compound  space group  case  theory  remark  result
gaseous GeH(tBu)  -  name: (tert-butyl)hydridogermanium  ωB97M-V//ωB97X-D3(BJ)  not checked against measurements  first adiabatic ionization energy 7.75 eV
clean W(110)  -  reaction Mo(NMe2)4 → Mo(NMe2)3* + NMe2* (Mo(NMe2)4 = tetrakis(dimethylamido)molybdenum) at a full inhibitor layer of bis(dimethylamino)dimethylsilane (bound by SiMe2(NMe2)2 → SiC4H12N* + C2H6N*; 1.3 per nm²), 1.48 nm² cell, gas at 10 Pa  transition-state theory on r2SCAN+rVV10  not checked against measurements; the inhibitors move aside, over an unknown barrier; with estimated vibrations  log10(ν / s⁻¹) of the reaction out of the adsorbed state at 250 °C 8.6; log10 of the first-order rate constant for reaction of the adsorbed species, in s⁻¹, at 250 °C -13.5
clean Ru(0001)  -  reaction SiMe3Cl → SiC2H6* + CH3* + Cl* (SiMe3Cl = chlorotrimethylsilane), 1.01 nm² cell, gas at 10 Pa  transition-state theory on rev-vdW-DF2//r2SCAN+rVV10  this method missed its lab check on sticking probabilities; with estimated vibrations  log10 of the first-order rate constant for reaction of the adsorbed species, in s⁻¹, at 250 °C 6.3
C at the Σ7 (111) twist grain boundary in fcc Cu  -  0.86 solute atoms per nm²  GGA-PBEsol  the same calculation in r2SCAN missed its lab check  minimum segregation energy over all sites, relative to the most stable bulk Cu site (negative if bound) -0.58 eV
scandium monogermanide  Cmcm, orthorhombic  r2SCAN structure, axes c < a < b  PBEsol + Boltzmann transport with a constant mean free path  the same calculation in r2SCAN missed its lab check; so anisotropic that a polycrystal's value can lie far from the mean  295 K Hall concentration (unsigned, from the mean Hall coefficient) 2.15 ×10²² cm⁻³; Hall mobility per nanometre of carrier mean free path (T = 295 K) 1.84 cm²/Vs
loss of one I atom from adsorbed SiI₂CH₃ to the Mo(110) surface, leaving SiICH₃* and I*  -  -  rev-vdW-DF2  this method missed its lab check; the saddle is mainly another motion than the bond's breaking; a reactant or product has no intact minimum; further bonds break past the saddle  forward barrier Ea,fwd, referenced to the adsorbed reactant 0.06 eV
amorphous form of InGaZnO₄  -  O atom (bonded to 2 Ga and 1 Zn; 3.36 Å from the defect) at interstitial H (charge -1; as a hydroxyl; nearest metals Zn at 2.4 Å, Ga at 2.5 Å, Ga at 2.5 Å, In at 2.7 Å and Zn at 3.2 Å)  LAK on r2SCAN geometries  such values missed their lab check; a learned potential made the glass; metals trap two of the electrons, and in HSE06 such forms are almost never as stable as charge +1; includes a lasting rearrangement of the glass  C_Q(¹⁷O) 5.35 MHz
amorphous HfO₂ bearing 6.7 OH groups per square nanometer  -  surface Hf atom (bonded to 6 O, and to O of the adsorbate; 3.2 Å below the adsorbate-free surface's top heavy atom) beside intact adsorbed SiMe3(OEt), coverage 0.84 per nm²  PBEsol ΔSCF on r2SCAN+rVV10 geometries  its lab check passed, but had no case like this; one small patch, and a learned potential made the glass; its calibration, in a metal, may not carry over; less sure for a transition metal in a compound  Hf 4f7/2 core ionization energy (relative to the vacuum level of the surface with no adsorbate, calibrated using one experimental peak) 20.48 eV